First-principles data

[rev-vdW-DF2] gold adatom on a single layer of InSe in vacuum, with no substrate (remark: such values missed their lab check): (+/0) CTL above the VBM = 0.89 eV, (+/0) CTL below the CBM = 0.57 eV, (+1/0) charge transition level relative to the vacuum level = -5.27 eV, (0/-) CTL above the VBM = 1.48 eV, (0/-) CTL below the CBM = -0.02 eV, (0/-1) charge transition level relative to the vacuum level = -4.67 eV
[dielectric-dependent range-separated hybrid r²SCAN] Ge replacing one P atom in isolated phosphorene (remark: depends on the cell's size; a charge is only barely stable; such values missed their lab check): (+/0) CTL above the VBM = 0.04 eV, (+/0) CTL below the CBM = 2.11 eV, (+1/0) charge transition level relative to the vacuum level = -5.72 eV
[HSE06 hybrid DFT] monoclinic hafnium oxide, La–H complex (La_Hf–H_i), total magnetization (μB): 1 for q = +1, 0 for q = 0, metastable minimum for q = 0: (+/0) CTL above the VBM = 0.58 eV, (+/0) CTL below the CBM = 5.14 eV
[r²SCAN with HSE06 band edges] rhombohedral YOF (space group R-3m), S on O's site (remark: the carriers may be the host's own; a charge may not be stable; the host's gap may be too narrow; the carriers probably lie mostly on the host's atoms): (0/-) CTL above the VBM = 6.00 eV, (0/-) CTL below the CBM = 0.64 eV, (-/2-) CTL above the VBM = 6.13 eV, (-/2-) CTL below the CBM = 0.50 eV
[G₀W₀@r²SCAN + r²SCAN relaxation energies] ceria (CeO2) (space group Fm-3m), Zn on Ce's site (remark: r2SCAN misplaces the host's 4f levels; the host's gap may be too narrow; the carriers probably lie mostly on the host's atoms; not converged with the cell's size; not checked against measurements): (+/0) CTL above the VBM = 1.00 eV
[r²SCAN with HSE06 band edges] alpha-aluminum fluoride, W interstitial (W_i) (remark: a lower state may be missing; spin-orbit coupling matters here, and is left out; less sure for a partly filled d or f shell; an unsure finite-size correction; the host's gap may be too narrow): (4+/3+) CTL above the VBM = 1.82 eV, (4+/3+) CTL below the CBM = 8.69 eV, (3+/2+) CTL above the VBM = 3.97 eV, (3+/2+) CTL below the CBM = 6.54 eV, (2+/+) CTL above the VBM = 6.71 eV, (2+/+) CTL below the CBM = 3.81 eV
[r2SCAN meta-GGA] wurtzite aluminum nitride (space group #186), Zr–vacancy complex (ZrAl–VAl), lowest formation energy configuration for each q (remark: not checked against measurements): (-/2-) CTL above the VBM = 1.97 eV, pressure coefficient of ε(-1/-2) − EV = 4 meV/GPa, pressure coefficient of EC − ε(-1/-2) = 38 meV/GPa
[DD-r²SCAN] zinc-blende Si0.5Ge0.5 (space group #216), B–vacancy complex (BGe–VSi), atomically ordered alloy, global-minimum geometry for each charge state q (remark: not checked against measurements): (+/0) CTL above the VBM = 0.11 eV, pressure coefficient of ε(+1/0) − EV = -22 meV/GPa, pressure coefficient of EC − ε(+1/0) = 5 meV/GPa
[DD-RSH-CAM] B20 ruthenium monosilicide, F interstitial (F_i) (remark: an unsure finite-size correction; a level near a band edge may be too shallow; a lower state may be missing; spin-orbit coupling matters here, and is left out; a less sure level; this method missed its lab check): (+/0) CTL above the VBM = 0.18 eV, (+/0) CTL below the CBM = 0.28 eV
[HSE06 hybrid DFT] substitutional Cr on the Mo site in freestanding 2H-MoSe2 monolayer (remark: the defect holds the carrier little better than the perfect sheet does; such values missed their lab check): (-/2-) CTL above the VBM = 2.33 eV, (-/2-) CTL below the CBM = -0.35 eV, (-1/-2) charge transition level relative to the vacuum level = -3.39 eV
[rev-vdW-DF2] Ta_Hf point defect in suspended monolayer 1T-HfS2 (remark: depends on the cell's size; such values missed their lab check): (-/2-) CTL above the VBM = 1.69 eV, (-/2-) CTL below the CBM = -0.47 eV, (-1/-2) charge transition level relative to the vacuum level = -4.83 eV
[DD-r²SCAN] carbon (space group #227), N substitutional (NC), lowest formation energy configuration for each q: (0/-) CTL above the VBM = 4.83 eV, pressure coefficient of ε(0/-1) − EV = 5 meV/GPa, pressure coefficient of EC − ε(0/-1) = 0 meV/GPa
[r2SCAN meta-GGA] 4H-silicon carbide, Ni interstitial (Ni_i), net magnetization 1 μB (q = +1), 0 μB (q = 0) (remark: this method missed its lab check): (+/0) CTL above the VBM = 0.22 eV, (+/0) CTL below the CBM = 2.39 eV
[r2SCAN meta-GGA] β-Ga2O3 (space group C2/m), vacancy of O next to a vacancy of O, in its lowest form at each charge (remark: its two charges lie on unlike sites or axes; not checked against measurements): (2+/0) CTL above the VBM = 2.02 eV, pressure coefficient of ε(+2/0) − EV = -15 meV/GPa, pressure coefficient of EC − ε(+2/0) = 60 meV/GPa
[r2SCAN meta-GGA] monoclinic InGaZnO₄ (space group P2/m), Tc-for-Ga substitution, cation-ordered structure, lowest-energy configuration for each charge state (remark: not checked against measurements): (2+/+) CTL above the VBM = 1.29 eV, pressure coefficient of ε(+2/+1) − EV = -17 meV/GPa, pressure coefficient of EC − ε(+2/+1) = 37 meV/GPa
[r²SCAN+rVV10 + spin-orbit coupling] adatom of Se on free-standing puckered monolayer GeSe (remark: one charge is never the lowest in HSE06 (negative U); such values missed their lab check): (0/-) CTL above the VBM = 1.41 eV, (0/-) CTL below the CBM = 0.16 eV, (0/-1) charge transition level relative to the vacuum level = -3.56 eV
[HSE06 hybrid DFT] zinc-blende boron phosphide (space group #216), F interstitial (F_i) (remark: a lower state may be missing; this method missed its lab check): (+/0) CTL above the VBM = 1.13 eV, (+/0) CTL below the CBM = 0.83 eV, (0/-) CTL above the VBM = 1.59 eV, (0/-) CTL below the CBM = 0.37 eV
[DD-RSH-CAM] ordered In0.125Al0.875N (space group #8), substitutional La on the Al site (LaAl), atomically ordered alloy, substitution at the 2a Wyckoff site, 4 neighbouring N atoms, average site–N distance 1.91 Å (remark: a charge may not be stable; less sure for a partly filled d or f shell): (2+/+) CTL above the VBM = 0.25 eV, (2+/+) CTL below the CBM = 4.98 eV, (+/0) CTL above the VBM = 0.92 eV, (+/0) CTL below the CBM = 4.30 eV
[G₀W₀@r²SCAN + r²SCAN relaxation energies] ordered Hf0.5Zr0.5O2 (space group #2), substitutional As on the Zr site (AsZr), alloy with an ordered atomic arrangement (remark: the host's gap may be too narrow; not converged with the cell's size; not checked against measurements): (+/-) CTL above the VBM = 2.31 eV
[r²SCAN with HSE06 band edges] ScAl7N8 (space group Cm), Si on N's site, an ordered alloy, on the 2a site with 4 Al neighbours at a mean 1.94 Å (remark: the host's gap may be too narrow; this method missed its lab check): (+/0) CTL above the VBM = 2.25 eV, (+/0) CTL below the CBM = 3.09 eV, (0/-) CTL above the VBM = 2.87 eV, (0/-) CTL below the CBM = 2.47 eV
[DD-RSH-CAM] alpha-beryllium oxide, Mo interstitial (Mo_i) (remark: a lower state may be missing; less sure for a partly filled d or f shell; the host's gap may be too wide; the guest may have taken a host atom's site; this method missed its lab check): (4+/3+) CTL above the VBM = 2.41 eV, (4+/3+) CTL below the CBM = 9.26 eV
[r2SCAN meta-GGA] beta-silicon nitride (space group #176), substitutional S on the N site (SN), N site with Si coordination number 3 and average bond distance 1.74 Å, supercell moment 1 μB for charge -2, 0 μB for charge -3, metastable atomic arrangement for charge -3 (remark: it has rearranged away from the named sites; one charge is never the lowest (negative U); this method missed its lab check): (2-/3-) CTL above the VBM = 3.94 eV, (2-/3-) CTL below the CBM = 1.05 eV
[r²SCAN with HSE06 band edges] diamond-cubic germanium, Ca substitutional (CaGe) (remark: an unsure finite-size correction; spin-orbit coupling matters here, and is left out; not converged with the cell's size; this method missed its lab check): (0/2-) CTL above the VBM = 0.23 eV, (0/2-) CTL below the CBM = 0.53 eV
[rev-vdW-DF2] vacancy of S beside a vacancy of S across the layer in free-standing monolayer GeS (puckered) (remark: such values missed their lab check): (0/-) CTL above the VBM = 1.39 eV, (0/-) CTL below the CBM = 0.27 eV, (0/-1) charge transition level relative to the vacuum level = -3.77 eV
[HSE06 hybrid DFT] bixbyite yttrium oxide, substitutional Ni on the Y site (NiY), lowest formation energy configuration for each q (remark: not checked against measurements): (+/0) CTL above the VBM = 1.08 eV, pressure coefficient of ε(+1/0) − EV = 37 meV/GPa, pressure coefficient of EC − ε(+1/0) = -9 meV/GPa
[HSE06 hybrid DFT] nitrogen substituting for oxygen in amorphous indium zinc oxide with In:Zn = 5:1, at an O site originally bonded to Zn at 2.04 Å, In at 2.27 Å, In at 2.32 Å, In at 2.43 Å, In at 2.53 Å (remark: a learned potential made the glass; not checked against measurements, and a related check on crystals missed; one site in one model): (+/-) CTL above the VBM = 1.58 eV
[DD-RSH-CAM] bixbyite dysprosium oxide, N interstitial (N_i) (remark: a lower state may be missing; the guest may have taken a host atom's site; the host's gap may be too wide; this method missed its lab check; 4f levels left out): (-/3-) CTL above the VBM = 4.57 eV, (-/3-) CTL below the CBM = 2.17 eV
[r²SCAN+rVV10 + spin-orbit coupling] V_S–V_S (adjacent, opposite faces) in free-standing 1T-PtS2 monolayer (remark: such values missed their lab check): (+/0) CTL above the VBM = 0.23 eV, (+/0) CTL below the CBM = 1.79 eV, (+1/0) charge transition level relative to the vacuum level = -6.37 eV, (0/-) CTL above the VBM = 1.61 eV, (0/-) CTL below the CBM = 0.40 eV, (0/-1) charge transition level relative to the vacuum level = -4.98 eV
[dielectric-dependent range-separated hybrid r²SCAN] Zr_W–V_S complex in free-standing monolayer 2H-WS2 (remark: such values missed their lab check): (0/-) CTL above the VBM = 1.16 eV, (0/-) CTL below the CBM = 1.77 eV, (0/-1) charge transition level relative to the vacuum level = -5.27 eV, (-/2-) CTL above the VBM = 2.13 eV, (-/2-) CTL below the CBM = 0.80 eV, (-1/-2) charge transition level relative to the vacuum level = -4.30 eV
[HSE06 hybrid DFT] intralayer N interstitial in free-standing monolayer WSi2N4 (remark: the same atoms are lower as another defect; a charge is only barely stable; such values missed their lab check): (+/0) CTL above the VBM = 0.08 eV, (+/0) CTL below the CBM = 2.56 eV, (+1/0) charge transition level relative to the vacuum level = -5.40 eV
[r²SCAN+rVV10] vacancy of As beside a vacancy of As in free-standing monolayer arsenene (buckled honeycomb) (remark: a lower state was found; such values missed their lab check): (0/-) CTL above the VBM = 1.67 eV, (0/-) CTL below the CBM = 0.25 eV, (0/-1) charge transition level relative to the vacuum level = -4.00 eV
[r²SCAN+rVV10] an adatom of Ni on free-standing monolayer h-BN (remark: such values missed their lab check): (+/0) CTL above the VBM = 0.95 eV, (+1/0) charge transition level relative to the vacuum level = -5.09 eV, (0/-) CTL above the VBM = 4.11 eV, (0/-1) charge transition level relative to the vacuum level = -1.93 eV